Computed values

C (Fd-3m, #227), nickel substitutional (Ni_C), charge -1, spin 3/2, about Td symmetry, nucleus: Ni with 4 C at 1.77 Å, part of the defect and with the most spin by DD-PBE0 on HSE06 geometries (remark: transition-metal guests' couplings missed their lab check; the orbital term is left out, and may be large) => axial nickel-61 hyperfine coupling constant b (convention A∥ = a + 2b) 0.00 MHz
luzonite Ga3AlAs4 (P-43m), Li on Ga's site, an ordered alloy by r²SCAN with HSE06 band edges (remark: may be too deep; only probably shallow) => acceptor ionization energy (0/−) 0.04 eV, transition level ε(0/−) measured down from the CBM 1.63 eV
amorphous In-Zn-O with In:Zn = 1:2, O atom (bonded to 3 In and 1 Zn; 3.93 Å from the defect) at an O vacancy holding two H (charge +2; as one H on metal and a hydroxyl; the missing O was bonded to 1 In and 3 Zn; nearest metals Zn at 1.9 Å, Zn at 2.0 Å, In at 2.2 Å, Zn at 2.2 Å and Zn at 2.8 Å) by DFT (r2SCAN) (remark: such values missed their lab check; a learned potential made the glass; the sign means little, as η is near 1) => ¹⁷O quadrupolar coupling constant C_Q 2.65 MHz, asymmetry parameter of the nuclear quadrupole interaction 0.92
additional C atom in a-Mo2C, single model, ground-state site, Mo neighbours (1.99, 2.02, 2.10, 2.13, 2.16 Å), ZPE not included by DFT (r2SCAN) (remark: not checked against measurements; a learned potential made the glass) => Es at the most stable site per atom (diamond reference) -0.08 eV
orthorhombic Hf0.5Zr0.5O2 between TiN(111) electrodes with 5.6 more O per nm², Hf atom (bonded to 6 O at 2.05 to 2.43 Å and 1 N at 2.09 Å; bonded to the added N; 2.8 Å into the orthorhombic Hf0.5Zr0.5O2 from the electrode's outer plane that the polarization points towards) at N on O's site (1.5 Å outside the electrode's outer plane that the polarization points towards) in a stack by r²SCAN ΔSCF (remark: atoms' shifts narrowly missed their lab check; one small model of the interface; the oxide has a head-to-head domain wall; without the defect, a final state screened by an electron from the metal, up to 1 eV under the poorly screened one; a final state screened by an electron from the metal, up to 1 eV under the poorly screened one; the frozen core made Hf's shifts 21% too large in test molecules) => Hf 4f core-level shift relative to the same atom in the defect-free structure -0.44 eV
CuAl2 (I4/mcm, #140), randomly placed Hf atoms on Al sites, 18% of Al sites, equivalent to 11.9 per 100 total lattice sites by r²SCAN on PBEsol geometries => approximate relative contribution of copper to the PDOS at EF 38 %, approximate relative contribution of aluminum to the PDOS at EF 21 %, approximate relative contribution of hafnium to the PDOS at EF 42 %
pristine In0.5Ga0.5As(110), etch step *AsH + HF(g) → F (on 1 In) + *AsH-H (HF splitting its H-F bond; once the site has reacted with 1 HF), periodic slab with a lateral area of 1.46 nm² by r²SCAN+rVV10 (remark: the alloy is an ordered stand-in; the saddle covers only a later part of the step) => outward dipole moment of the cell at the TS relative to the unreacted surface 0.00 e Å
uncovered monoclinic ZrO2 (001), etch step SF6(g) → F (on 2 Zr) + SF5 (on 1 O and 1 Zr) (SF6 breaking its S-F bond), lateral cell area of 1.07 nm² by r²SCAN+rVV10 (remark: not checked against measurements; a lower path may exist; the surface is metastable, as it has a lower form) => Ea from the adsorbed state 1.17 eV, TS energy relative to separated reactants 0.73 eV, activation barrier in the reverse direction 4.02 eV, max_(i<j) (Ej − Ei) along the reaction path 1.17 eV
otherwise H-covered 3C-SiC(001)-2×1, reaction SiCl2(g) + CH3* → CH2(SiHCl2)* (insertion in a surface bond) at a surface Si atom, a neighbouring Si bears H, 1.52 nm² cell by transition-state theory on HSE06-D3(BJ)//r²SCAN+rVV10 (remark: not checked against measurements) => log10 of the rate in s⁻¹ per unoccupied site for gas-phase reactant at 1 Torr crossing the barrier at 1100 °C -3.5, log10 of the rate in s⁻¹ per unoccupied site for gas-phase reactant at 1 Torr crossing the barrier at 1350 °C -2.6, log10 of the rate in s⁻¹ per unoccupied site for gas-phase reactant at 1 Torr crossing the barrier at 1600 °C -1.9, log10 k_ads→TS (k in s⁻¹) at 1100 °C 5.2, log10 k_ads→TS (k in s⁻¹) at 1350 °C 6.4, log10 k_ads→TS (k in s⁻¹) at 1600 °C 7.2
HfSiO4 (I41/amd, #141), substitutional manganese impurity at the hafnium site (Mn_Hf), charge -1, spin 2, about C2v symmetry, nucleus: O with 1 Si at 1.64 Å, 1 Mn at 1.97 Å and 1 Hf at 2.28 Å, 1.97 Å from the atom with the most spin, mean of 2 alike by PBEsol on HSE06 geometries (remark: the sign means little, as η is near 1) => quadrupolar coupling constant χ of oxygen-17 -4.24 MHz
freestanding Hf0.5Zr0.5O2 membrane with (101) faces and 6 cation layers, derived from the polar oIII polymorph (Pca2_1), polar c axis, layer-by-layer Hf/Zr ordering, coverage of 3 H2O on each face with 1 H⁺ relocated from the positive to the negative face, both per 37 Å² by LDA on r²SCAN+rVV10 geometries (remark: not checked against measurements; the bare film is only metastable) => H2O adsorption energy per cell relative to the bare film (negative = favorable) -11.691 eV
Al(iPr-amd)(CH3)2* on NiAl(100), Al termination, iPr-amd: N,N'-diisopropylacetamidinate by optB88-vdW//rev-vdW-DF2 (remark: the same calculation in rev-vdW-DF2 missed its lab check on binding energies; some starts fell apart, so it may be short-lived) => ΔG of adsorption at 200 °C and a pressure of 10 Pa, harmonic adsorbate model -0.61 eV, ΔG of adsorption at 300 °C and a pressure of 10 Pa, harmonic adsorbate model -0.24 eV, ΔG of adsorption at 400 °C and a pressure of 10 Pa, harmonic adsorbate model 0.12 eV
gas-phase protolysis Ni(EtCp)2 + CH3OH → Ni(CH3O)(EtCp) + EtCpH, EtCpH: 1-ethylcyclopentadiene by ωB97X-D3(BJ) => length of the new nickel–oxygen bond in the first reaction product 1.75 angstrom, Mayer bond order of the first product's new nickel–oxygen bond 0.96, Hirshfeld charge q(Ni) in the first product 0.30 e, length of the newly formed H–C bond in the second product 1.11 angstrom, Mayer bond order between the newly bonded H and C atoms in the second product 0.92
HSi(NMe2)3 on the clean Ta(110) surface, molecularly adsorbed at 0.81 per nm² by r²SCAN+rVV10 (remark: partly dissociated, with a bond stretched by over 18%; at best metastable, as a reacted form is lower in r2SCAN+rVV10) => Bader charge on the adsorbate (net, positive for electron loss) -1.09 e, ΔWF on adsorption -1.27 eV
the gas-phase abstraction Al(C2H5)3 + NH2 → Al(C2H4)(C2H5)2 + NH3 by PW6B95-D3(BJ)//ωB97X-D3(BJ) (remark: the same calculation in ωB97M-V missed its lab check on activation energies; the saddle lies below the separated products) => doublet TS enthalpy relative to isolated reactants (T = 298 K) -107.3 kJ/mol
reactant complex of the gas-phase oxidative addition Ir(EtCp)(CO) + CH3CH2I → Ir(C2H5)(EtCp)I(CO), triplet electronic state by ωB97X-D3(BJ) => r_C–I (bond cleaved in the reaction) 2.13 angstrom, MBO of the C–I bond that breaks in the reaction 1.02, Ir–C distance (bond formed in the reaction) 3.65 angstrom, Ir–C Mayer BO (bond made in the reaction) 0.00, Ir–I distance (bond formed in the reaction) 3.04 angstrom, Ir–I Mayer BO (bond made in the reaction) 0.25
gas-phase addition Mo((CH3)3CN)2Cl2 + N2H4 → Mo((CH3)3CNH)((CH3)3CN)(NH2NH)Cl2 by ωB97X-D3(BJ) => entropy change of the reaction at 298 K and 1 bar -195.5 J/(mol K), reaction zero-point energy change ΔE_ZPE 11.4 kJ/mol
corundum (Al2O3), oxygen vacancy paired with a substitutional lanthanum impurity at the aluminum site (V_O–La_Al), charge +1, spin 1/2, about C1 symmetry, nucleus: Al with 5 O at 1.74 to 1.98 Å, 3.86 Å from the atom with the most spin by r²SCAN on HSE06 geometries (remark: the isotropic part lacks core polarization) => ²⁷Al isotropic hyperfine coupling constant 24.1 MHz, ²⁷Al anisotropic hyperfine constant b (A∥ = a + 2b) 3.77 MHz
amorphous Al2O3 on amorphous In3GaZn2O8, In atom (bonded to 4 O at 1.99 to 2.23 Å; 2.6 Å from the defect's centre; 7.2 Å into the amorphous In3GaZn2O8 from the other interface) at an O vacancy (charge +2; 5.2 Å into the amorphous In3GaZn2O8 from the interface) in a stack by PBEsol ΔSCF on HSE06 geometries (remark: atoms' shifts narrowly missed their lab check; one small model of the interface; includes a wider rearrangement of the stack) => In 3d BE shift (reference: mean peak position inside the amorphous In3GaZn2O8, defect absent) 0.78 eV, initial-state term of the In 3d XPS chemical shift, measured from the mean peak position within the amorphous In3GaZn2O8 layer of the model without the defect 0.86 eV, total minus initial-state In 3d BE shift, both measured from the mean line inside the amorphous In3GaZn2O8 with the defect absent -0.08 eV
ZrC (Fm-3m), dissolved Ti, rich limits set by the pure elements or spontaneous vacancies, ignoring other compounds by optB86b-vdW on r²SCAN geometries (remark: not checked against measurements) => equilibrium interstitial diffusion activation energy Q in the Zr-rich limit, measured from its lowest-energy site 7.97 eV, equilibrium interstitial diffusion activation energy Q in the C-rich limit, measured from its lowest-energy site 9.16 eV
gas-phase dissociative ionization e⁻ + CrO2Et2 → Cr(O)Et2⁺ (rearranged) + O + 2 e⁻ by CCSD(T)//ωB97X-D3(BJ) (remark: not checked against measurements; some of this molecule's thresholds have a large triples correction) => thermodynamic threshold energy at 0 K 12.75 eV
amorphous In-Zn-O with In:Zn = 1:1, O atom (bonded to 2 In and 2 Zn; 3.38 Å from the defect) at interstitial H (charge -1; as H on metal; nearest metals Zn at 1.7 Å, Zn at 1.8 Å, Zn at 2.8 Å, Zn at 3.1 Å and In at 3.5 Å) by LAK on r²SCAN geometries (remark: such values missed their lab check; a learned potential made the glass; usually not the lowest form at this charge) => ¹⁷O quadrupolar coupling constant C_Q 1.97 MHz
In_Al point defect close to the interface of amorphous Al2O3 on amorphous InGaZnO4, at a depth of 4.5 Å in amorphous Al2O3 from interface 2, 5-fold coordinated by O by HISS (remark: one site in one model; shallow levels aren't counted) => equilibrium charge state over the entire bandgap of amorphous InGaZnO4 0.00 e
germanium (100) surface in the 2×1 reconstruction with one hydrogen atom at each end of every dimer, etch step (*Ge)2(*GeH)Ge(NH2) + HF(g) → (*Ge)2GeF(NH2) + *GeH2 (HF breaking the Ge-Ge dimer bond), periodic slab with a lateral area of 1.28 nm² by HSE06-D3(BJ)//r²SCAN+rVV10 (remark: r2SCAN+rVV10 missed its lab check on barriers; a higher saddle may lie on the way) => Ea (from the adsorbed state) 1.61 eV, barrier height relative to the separated reactants 0.90 eV, backward activation energy Ea,b 1.37 eV